Computed values

N on O's site in a stack of amorphous HfO2 and amorphous SiO2 between TiN(001) electrodes with 1.7 more O per nm², 2.1 Å from the electrode's outermost atomic layer at interface 2 with the amorphous SiO₂, bonded to 1 Si plus 1 Ti, 8.6×10¹³ cm⁻² / LAK (remark: one site in one model; not checked against measurements) / formation energy with EF at the electrode Fermi level, relative to N₂ and O₂ molecules 3.74 eV
H_O in an amorphous-HfO₂ stack between TaN(001) electrodes carrying 4.8×10¹⁴ additional O per cm², d = 1.9 Å from the electrode's outermost plane, interface 1, 2 Hf + 1 Ta coordination, 8.0×10¹³ cm^-2 / r2SCAN meta-GGA (remark: one site in one model; the defect moves or rebonds away from this site; not checked against measurements) / formation energy with EF at the electrode Fermi level, relative to H₂ and O₂ molecules 3.92 eV
F on O's site in a stack of amorphous Ta2O5 between TiN(001) electrodes, 2.0 Å from the electrode's outer plane at interface 1, at a site bonded to 2 Ta + 1 Ti, 8.6×10¹³ per cm² / DFT (PBEsol) (remark: one site in one model; includes another atom's leaving its site; includes a wider rearrangement of the stack; not checked against measurements) / formation energy with EF at the electrode Fermi level, relative to F₂ and O₂ molecules 0.60 eV
O interstitial in an O-enriched TiN(001)/a-HfO₂/TiN(001) stack (+5.2 O/nm²), at a depth of 2.3 Å into the electrode from interface 1, 8.6×10¹³ cm⁻² / HSE06 hybrid DFT (remark: one site in one model; the defect moves or rebonds away from this site; not checked against measurements) / formation energy with the electron reservoir at the electrode Fermi level and O₂ molecules as the atomic reservoir 0.67 eV
O interstitial in an O-enriched TaN(001)/a-Al₂O₃/TaN(001) stack (+4.8 O/nm²), interface 2, 8.8 Å from the electrode's outermost plane, within the amorphous Al₂O₃, 8.0×10¹³ per cm² / HSE06 hybrid DFT (remark: one site in one model; includes a wider rearrangement of the stack; a lone defect's would differ; only one void was searched; not checked against measurements) / formation energy with the electron reservoir at the electrode Fermi level and O₂ molecules as the atomic reservoir -2.32 eV
W on Hf's site in a stack of orthorhombic Hf0.5Zr0.5O2 between W(001) electrodes, 1.7 Å from the electrode's outer plane at interface 1, at a site bonded to 6 O, 7.5×10¹³ per cm² / DFT (PBEsol) (remark: one site in one model; the defect moves or rebonds away from this site; includes another atom's leaving its site; not checked against measurements) / formation energy at the electrode's Fermi level (against bcc W and hcp Hf) 2.28 eV
Al on Pt's site in a stack of monoclinic HfO2(010) between Pt(111) electrodes, in the electrode's outer plane at interface 1, at a site bonded to 1 O + 9 Pt, 9.4×10¹³ per cm² / DFT (PBEsol) (remark: one site in one model; not checked against measurements) / formation energy at the electrode's Fermi level (against fcc Al and fcc Pt) -3.13 eV
O on N's site in a stack of amorphous SiO₂ between TaN(001) electrodes with 4.0 more O per nm², electrode side of interface 2, 3.5 Å from the interface, 6 Ta neighbours, 8.0×10¹³ /cm² / DFT (PBEsol) (remark: one site in one model; the defect moves or rebonds away from this site; not checked against measurements) / formation energy with EF at the electrode Fermi level, relative to O₂ and N₂ molecules -0.21 eV
La replacing Si in the Ru(0001) / a-SiO₂ / Ru(0001) stack with 1.1 O atoms per nm² in excess, in amorphous SiO₂, 8.6 Å from the outermost electrode layer at interface 1, site with 4 O nearest neighbours, areal density 10.5×10¹³ cm⁻² / r2SCAN meta-GGA (remark: one site in one model; a lone defect's would differ; not checked against measurements) / formation energy at the electrode's Fermi level (against double hcp La and Si) 0.38 eV
N_O in Mo(110)/m-HfO₂(010)/Mo(110) (O excess of 5.6 nm⁻²), d = 1.7 Å from the electrode's outermost plane, interface 1, 2 Hf + 1 Mo coordination, 9.4×10¹³ cm^-2 / LAK (remark: one site in one model; not checked against measurements) / formation energy with EF at the electrode Fermi level, relative to N₂ and O₂ molecules 3.10 eV
C-for-O substitution in the amorphous HfO₂ layer of an Ru(0001)-electrode stack, d = 1.3 Å from the electrode's outermost plane, interface 1, 3 Hf + 1 Ru coordination, 10.5×10¹³ cm^-2 / HSE06 hybrid DFT (remark: one site in one model; the defect moves or rebonds away from this site; includes another atom's leaving its site; includes a wider rearrangement of the stack; its own relaxation would lower it; run without spin; not checked against measurements) / E_form at the electrode EF vs. graphite and molecular O₂ 3.35 eV
interstitial H in a stack of orthorhombic Hf0.5Zr0.5O2 between TiN(111) electrodes, 8.0 Å from the electrode's outer plane at interface 1, in the orthorhombic Hf0.5Zr0.5O2, 6.3×10¹³ per cm² / LAK (remark: one site in one model; includes a wider rearrangement of the stack; far spins add noise; only one void was searched; not checked against measurements) / formation energy with the electron reservoir at the electrode Fermi level and H₂ molecules as the atomic reservoir 0.36 eV
H interstitial in a stack of monoclinic ZrO₂(010) between two TiN(001) electrodes, 1.9 Å from the terminating plane of the electrode at interface 1, density per area 9.2×10¹³ cm⁻² / HSE06 hybrid DFT (remark: one site in one model; the defect moves or rebonds away from this site; not checked against measurements) / formation energy with the electron reservoir at the electrode Fermi level and H₂ molecules as the atomic reservoir -0.22 eV
W on Si's site in a stack of amorphous SiO2 between W(110) electrodes with 1.8 more O per nm², 2.2 Å from the electrode's outer plane at interface 1, at a site bonded to 4 O, 8.8×10¹³ per cm² / HSE06 hybrid DFT (remark: one site in one model; the defect moves or rebonds away from this site; includes another atom's leaving its site; includes a wider rearrangement of the stack; a hybrid's energy for a metal is a doubtful reference; not checked against measurements) / formation energy at the electrode's Fermi level (against bcc W and Si) 2.96 eV
N on O's site in a stack of amorphous Al₂O₃ between W(110) electrodes with 6.2 more O per nm², in amorphous Al₂O₃, 8.8 Å from the outermost electrode layer at interface 1, site with 3 Al nearest neighbours, areal density 8.8×10¹³ cm⁻² / r2SCAN meta-GGA (remark: one site in one model; includes another atom's leaving its site; includes a wider rearrangement of the stack; a lone defect's would differ; not checked against measurements) / formation energy with EF at the electrode Fermi level, relative to N₂ and O₂ molecules 3.33 eV
Al on Si's site in a stack of amorphous SiO2 between TiN(001) electrodes with 1.7 more O per nm², 10.4 Å from the electrode's outer plane at interface 2, in the amorphous SiO2, at a site bonded to 4 O, 8.6×10¹³ per cm² / r2SCAN meta-GGA (remark: one site in one model; a lone defect's would differ; not checked against measurements) / formation energy at the electrode's Fermi level (against fcc Al and Si) 0.19 eV
interstitial F in a heterostructure of amorphous HfO₂ between Ti₃AlC(001) electrodes, 1.7 Å from the terminating plane of the electrode at interface 1, density per area 7.2×10¹³ cm⁻² / LAK (remark: one site in one model; far spins add noise; not checked against measurements) / formation energy with the electron reservoir at the electrode Fermi level and F₂ molecules as the atomic reservoir -4.55 eV
Al on Ta's site in a stack of monoclinic HfO₂(001) between TaC(001) electrodes, outermost electrode layer at interface 1, site coordinated by 5 C + 1 O, 7.5×10¹³ cm⁻² / LAK (remark: one site in one model; includes another atom's leaving its site; not checked against measurements) / formation energy at the electrode's Fermi level (against fcc Al and bcc Ta) 1.74 eV
interstitial B atom in a symmetric Mo(110)/amorphous Al₂O₃/Mo(110) structure, 1.6 Å from the terminating plane of the electrode at interface 1, density per area 8.9×10¹³ cm⁻² / r2SCAN meta-GGA (remark: one site in one model; includes a wider rearrangement of the stack; not checked against measurements) / formation energy at the electrode's Fermi level (against α-rhombohedral B) -0.09 eV
Al replacing Si in the Mo(110) / a-SiO₂ / Mo(110) stack with 1.8 O atoms per nm² in excess, in amorphous SiO₂, 3.2 Å from the outermost electrode layer at interface 1, site with 4 O nearest neighbours, areal density 8.9×10¹³ cm⁻² / DFT (PBEsol) (remark: one site in one model; includes a wider rearrangement of the stack; not checked against measurements) / formation energy at the electrode's Fermi level (against fcc Al and Si) -1.08 eV